Calculations on a sheet of CaCdBr4 [C2/m] (2 layers) with PBE+D3(BJ) yield an IP of 7.34 eV.